Calculated properties

formula & symmetry & case & theory & remark & result \\
\hline
clean Ru(0001) surface & - & MoO2Cl2 adsorbed on a full inhibitor layer of acetylacetone (enol) (bound by Hacac → C5H7O2* + ½ H2; 2.5 per nm²), surface cell area 1.57 nm² & r2SCAN+rVV10 & - & nearest-neighbor distance from the molecule's O to inhibitor H 2.08 Å; nearest-neighbor distance from the molecule's Mo to inhibitor O 2.26 Å; minimum O(molecule)–Ru(surface) distance 2.04 Å; height of the precursor Mo atom above the topmost heavy atom of the undisturbed layer -2.1 Å; Q$_{Bader}$(adsorbate) -0.69 e \\
gas-phase reaction Al(CH$_{3}$)$_{3}$ + HI → Al(CH$_{3}$)$_{2}$I + CH$_{4}$ & - & - & transition-state theory with Eckart tunneling on PW6B95-D3(BJ)//ωB97X-D3(BJ) & the same calculation in ωB97M-V missed its lab check on rates & log10 k at 100 °C (high-pressure limit, k in cm³ molecule⁻¹ s⁻¹) -13.4; log10 k at 200 °C (high-pressure limit, k in cm³ molecule⁻¹ s⁻¹) -13.3; log10 k at 300 °C (high-pressure limit, k in cm³ molecule⁻¹ s⁻¹) -13.2; log10 k at 400 °C (high-pressure limit, k in cm³ molecule⁻¹ s⁻¹) -13.0 \\
ZnInGaO$_{4}$ & R3m, rhombohedral & Fe interstitial defect & DD-RSH-CAM & a lower state may be missing; the guest may have taken a host atom's site; this method missed its lab check on levels & zero-phonon line (ZPL) for hole capture at q = +2 3.41 eV; d$_{FC}$ (hole capture, initial charge state +2) 1.93 eV; emission maximum assuming radiative hole capture by a center of charge +2 1.49 eV; emission FWHM at 300 K for hole capture in charge state +2 0.83 eV \\
Cu at a Σ = 19 (116)[1$\bar{1}$0] symmetric tilt GB in body-centred cubic Mo & - & A = 0.61 nm² per solute & RPBE & only its sign in r2SCAN was checked against measurements & Rice-Wang change in cleavage work per impurity atom (negative when embrittling), impurity at its minimum-energy site on either cleaved surface -0.56 eV \\
GeH$_{4}$ adsorbed on the fluorinated α-Al$_{2}$O$_{3}$(0001) surface with a bridging F density of 15.3 nm⁻² & - & molecularly adsorbed at 0.73 per nm² & ωB97M-V//r2SCAN+rVV10 & not checked against measurements & binding energy to the surface (negative if bound) -0.18 eV \\
monoclinic HfO$_{2}$ & P2$_{1}$/c, monoclinic & B-on-Hf substitution, charge +1, spin 1, about C1 symmetry, nucleus: Hf with 7 O at 2.03 to 2.20 Å, 4.39 Å from the atom with the most spin & PBEsol on HSE06 geometries & a lower, rearranged state exists; the isotropic part lacks core polarization & isotropic hyperfine coupling constant of ¹⁷⁷Hf -10.4 MHz; dipolar ¹⁷⁷Hf hyperfine coupling constant T (A∥ = a$_{iso}$ + 2T) -0.33 MHz \\
elementary step C$_{2}$H$_{5}$* → CH$_{3}$* + CH$_{2}$* on NiSi(111) with mixed Ni/Si termination & - & - & harmonic transition-state theory on optB88-vdW//rev-vdW-DF2 & the same calculation in rev-vdW-DF2 missed its lab check on barriers & log10 k$_{f}$(200 °C) in s⁻¹ -11.2; log10 k$_{f}$(300 °C) in s⁻¹ -7.0; log10 k$_{f}$(400 °C) in s⁻¹ -4.1; log10(k$_{rev}$/s⁻¹) at 300 °C, per site at unit coverages -10.3 \\
zinc-blende BP & - & As-on-B substitution, +2 charge state, 1 × 10²⁰ defects per cm³, excluding phonon scattering by free carriers & HSE06 (partly with r2SCAN force constants) + T-matrix and Boltzmann transport & the same calculation in r2SCAN missed its lab check on dopants that give free carriers; from a small supercell, whose images affect the defect strongly & phonon heat conductivity at a temperature of 200 K 287 W m-1 K-1; phonon heat conductivity at a temperature of 400 K 140 W m-1 K-1; phonon heat conductivity at a temperature of 600 K 99.0 W m-1 K-1 \\
rearranged form of bare β-Ga2O3(010), after replacing 7.3 O per nm² by S & - & 1.37 nm² supercell & RPBE//r2SCAN+rVV10 & a rebuilt layer, which a real surface needn't reach & surface-modification-induced change in vacuum level relative to the electrostatic potential at the slab center -0.58 eV \\
amorphous SiO2 with 4.1 OH per nm² & - & reaction O-H* + GaMe3 → O-GaMe2* + CH4 (first ligand exchange), 1.45 nm² cell & r2SCAN+rVV10 & one patch of a glass that a learned potential made & highest occupied orbital energy E$_{HOMO}$ of the unreacted slab (vacuum level at zero) -8.14 eV; energy of the slab's lowest unoccupied state relative to the vacuum level before reaction -1.94 eV; energy of the slab's highest occupied state with respect to vacuum after reaction and desorption of any gaseous byproduct -7.02 eV; slab LUMO energy relative to vacuum after the reaction step (any gaseous product removed) -1.74 eV \\
one Hf atom on free-standing monolayer 1T-ZrS2 with two S vacancies, one in each face and as close as they can be & - & - & RPBE on r2SCAN+rVV10 geometries & not checked against measurements; the empty opening is metastable; assumes that the spin changes freely & barrier to cross the sheet from its landing position 1.71 eV \\
Hf$_{0.25}$Zr$_{0.75}$O$_{2}$ in the polar orthorhombic phase (space group Pca2_1, No. 29) with uncompensated V_O on 1.56% of O sites & - & unstressed, one Zr$_{24}$Hf$_{8}$O$_{63}$ SQS, uniform polarization inversion, polar → tetragonal → reversed polar & DFT (PBEsol) & the same calculation in r2SCAN+rVV10 missed its lab check; real films switch at far lower fields & intrinsic switching field from the maximum slope of the energy path, forward 12.1 MV/cm; intrinsic coercive field from max. dE/dP along the path, backward switching 12.5 MV/cm \\
CHNH(ads) → HCN(ads) + H(ads) on Si-terminated tetragonal WSi$_{2}$(112) & - & - & rev-vdW-DF2 & this method missed its lab check & barrier height from the adsorbed reactant to the transition state 1.04 eV \\
gas-phase ion-pair formation e⁻ + 1,3-C4F6 → CF2CFCCF2⁺ + F⁻ + e⁻ & - & parent molecule: hexafluoro-1,3-butadiene & CCSD(T)//ωB97X-D3(BJ) & not checked against measurements & thermochemical onset at 0 K 9.70 eV \\
Ir & Fm$\bar{3}$m, cubic & Nb at a substitutional site & PBEsol + defect scattering theory & spin-orbit coupling would change it & dρ_0/dc (c → 0) 2.40 μΩ cm per at.% \\
NiSi2 & Fm-3m & interstitial Si & r2SCAN + transition-state theory with r2SCAN vibrations & this method missed its lab check on diffusion in compounds; its lowest form is Si on Ni's site plus Ni interstitial & log10(D$_{defect}$ / cm² s⁻¹) at 300 °C -11.8 \\
amorphous indium gallium oxide with an atomic In:Ga ratio of 1:2 & - & metal with a share of the trapped electrons at an O vacancy (charge 0) & r2SCAN ΔSCF & not checked against measurements; a learned potential made the glass & Ga 2p BE shift vs. the defect-free film's Ga mean (average of 9 Ga sites) -0.33 eV; lowest Ga 2p chemical shift from the mean gallium binding energy in the defect-free film (9 sites where the atom is gallium) -0.81 eV; highest gallium 2p binding-energy shift among the 9 sites occupied by gallium, with that element's mean in the defect-free film taken as zero 0.06 eV; 1-standard-deviation spread of the Ga 2p XPS chemical shift over the 9 sites at which that atom is gallium 0.31 eV \\
gaseous LaH2(OH)⁻ & - & doublet, anion of: dihydrido(hydroxo)lanthanum & ωB97X-D3(BJ) & - & q$_{Hirshfeld}$(La) 0.02 e; charge from Hirshfeld population analysis on each terminal H bound to the central La -0.32 e; Hirshfeld charge on the hydroxyl group -0.37 e; La Hirshfeld spin population 0.97; Hirshfeld spin population on each terminal H atom bonded to the central La 0.01; Hirshfeld N$_{α}$ − N$_{β}$ for the hydroxo ligand 0.01 \\
Si(100)-(2×1), with one H on each dimer atom & - & ordered monolayer of the alkene C8H3F5 (Si-H* + R-CH=CH2 → Si-CH2CH2R*, R = pentafluorophenyl), 3.38 molecules per nm², 2 per cell & r2SCAN+rVV10 on rev-vdW-DF2 geometries & this kind of calculation missed its lab check; such changes were mostly too negative & change in work function after coating, taken as the vacuum-level step with band bending neglected 0.87 eV \\
Ne + Tl system (two neutral atoms in free space) & - & head-on approach along the lowest potential curve found, at the stated c.m. energy & scalar-relativistic LDA & not checked against measurements; lacks spin-orbit coupling, which matters here & minimum interatomic separation R$_{min}$ in a collision at 1 eV 2.063 Å; minimum interatomic separation R$_{min}$ in a collision at 3 eV 1.816 Å; minimum interatomic separation R$_{min}$ in a collision at 10 eV 1.534 Å; minimum interatomic separation R$_{min}$ in a collision at 30 eV 1.281 Å; minimum interatomic separation R$_{min}$ in a collision at 100 eV 1.007 Å \\
β-Si3N4(0001) with 6.0 NH2 and 6.0 NH per nm² & - & band of the N-C stretch of CH2 bonded to C and N (mixed with the N-C stretch of CH3 bonded to N; rock of CH3 bonded to C; 2 modes per cell) at the reacting site after the step N-H* + Hf(NEtMe)4 → N-Hf(NEtMe)3* + HNEtMe, 1.5 nm² cell & DFT (PBEsol) & not checked against measurements; the product may have lower forms; rough, from few k-points & infrared band strength per cell, summed over the two in-plane axes 160 km/mol \\
F interstitial in amorphous In-Zn-O (In:Zn = 1:3) & - & Q = -1, fluoride ion, CN = 2, F–Zn/F–In distances 2.02/2.19 Å & DFT (r2SCAN) & a learned potential made the glass & highest harmonic frequency from a partial Hessian of the defect atoms only 378 cm-1; Bader charge on that F atom -0.81 e \\
GaAl$_{7}$N$_{8}$ & Cm, monoclinic & B-on-N substitution, ordered alloy, 4b site with 3 Al and 1 Ga nearest neighbors at an average distance of 1.90 Å & r2SCAN with HSE06 band edges & the host's gap may be too narrow & donor level (+1/0) above E$_{v}$ 1.85 eV; donor level (+1/0) below E$_{c}$ 3.38 eV; acceptor level (0/-1) above E$_{v}$ 2.85 eV; acceptor level (0/-1) below E$_{c}$ 2.38 eV; double acceptor level (-1/-2) above E$_{v}$ 3.78 eV; double acceptor level (-1/-2) below E$_{c}$ 1.45 eV \\
amorphous gallium zinc oxide with an atomic Ga:Zn ratio of 1:2 & - & O atom (neighbours Ga at 1.85 Å (which has 3 O), Ga at 1.92 Å (4 O), Ga at 1.94 Å (4 O); 2.56 Å from the defect) at an O vacancy (charge +1; the missing O was bonded to 1 Ga and 2 Zn; nearest metals Zn at 1.6 Å, Ga at 1.8 Å, Zn at 2.4 Å, Ga at 3.2 Å and Zn at 3.4 Å) & LAK on r2SCAN geometries & not checked against measurements; a learned potential made the glass; this form is never the stable one in HSE06 & A$_{iso}$(¹⁷O) -50.3 MHz; smallest-magnitude principal component of the oxygen-17 hyperfine interaction -39.3 MHz; intermediate-magnitude principal value of the ¹⁷O hyperfine tensor -39.7 MHz; principal value of A(¹⁷O) with the largest magnitude -71.8 MHz \\
gas-phase reaction Al2Cl6 → 2 AlCl3 & - & - & a collision-limit estimate on ωB97M(2)//PBE0-D3(BJ) & not checked against measurements & log10 of an upper bound on the high-pressure rate constant in s⁻¹ at 200 °C 4.4; log10 of an upper bound on the high-pressure rate constant in s⁻¹ at 300 °C 6.8; log10 of an upper bound on the high-pressure rate constant in s⁻¹ at 400 °C 8.6 \\
Ru_4 cluster on the clean Ti-terminated TiN(111) surface & - & minimum-energy configuration found, non-reacted with the surface & r2SCAN+rVV10 & this method missed its lab check; a larger cell may hold a lower, longer shape; the program warned about an electronic state; the slab's magnetism may be an artefact & E$_{b}$ = [n E$_{adatom}$/slab − E$_{cluster}$/slab − (n − 1) E$_{slab}$]/n 0.06 eV; dissociation energy for loss of one atom as an isolated adatom 0.08 eV \\
H-terminated Si(001)-(2×1) & - & reaction PH3(g) + H* → PH2* + H2(g) (exchange with a surface group; the two bonds swap partners) at a surface Ge atom next to Ge, 2.36 nm² supercell & RPBE//r2SCAN+rVV10 & not checked against measurements & activation energy from the adsorbed state 2.00 eV; ΔE‡ measured from the infinitely separated reactants 2.21 eV; E$_{b}$,rev referenced to the adsorbed products 2.32 eV; overall kinetic barrier for reaction and desorption (largest cumulative climb between any state and a later one) 2.21 eV \\
NiAl & Pm$\bar{3}$m, cubic & ledge along [1$\bar{1}$0] on the (110)-oriented surface, stepped (3 3 $\bar{1}$) surface, 8.6 Å terraces separated by unreconstructed monolayer-high steps, edge termination favored by PBEsol at the middle of the chemical potential range, least coordinated site Al with 7 neighbors, 0.5 Al atoms per period above the bulk-plus-terrace count, evaluated for the Ni atom having 10 neighbors in a 2.98 Å radius & DFT (PBEsol) & - & outward displacement from the bulk position normal to the vicinal surface -0.11 Å; average bond length change relative to bulk -1.7 %; ε$_{d}$ − E$_{F}$ (occupied states only) -1.97 eV \\
gaseous GeCl3(NCO) & - & name: trichloro(isocyanato)germane & ωB97M-V without VV10//ωB97X-D3(BJ) & - & total dipole moment 0.68 D \\
product complex of the gas-phase reaction Al(CH3CH(CH3)O)(CH3)2 + SiH(OSiH3)3 → AlH(CH3CH(CH3)O)(CH3) + Si(CH3)(OSiH3)3 & - & singlet; second reactant: a molecular model of a hydride; surface modeled: silica & PW6B95-D3(BJ)//ωB97X-D3(BJ) & not checked against measurements & ΔH_298 with respect to the isolated reactants -113.7 kJ/mol \\
gas-phase reaction Al(dmap)I2 → Al(CH3)I2 + CH3N(CH3)CH2CHO & - & dmap: 1-dimethylamino-2-propoxide & optB88-vdW//PBE0-D3(BJ) & the same calculation in ωB97M-V missed its lab check on main-group barriers; the saddle lies below the separated products & enthalpy barrier at 298 K for one step 257.3 kJ/mol \\
L12 LaSn$_{3}$ & - & (110) surface orientation, [001] transport direction, no grain boundaries, purely diffuse surface scattering & r2SCAN + a Boltzmann size-effect model & not checked against measurements; its bulk resistivity comes from a calculation that missed its lab check; the lattice has imaginary phonons at 295 K in one or more functionals & 295 K resistivity of a 5 nm-thick film 37.0 μΩ cm; 295 K resistivity of a 10 nm-thick film 31.7 μΩ cm; 295 K resistivity of a 20 nm-thick film 29.1 μΩ cm \\